tetragonal CuCm$_{2}$O$_{4}$ (I4/mmm) by r2SCAN+U => states at Fermi level with spin-orbit coupling 0.27 per eV per atom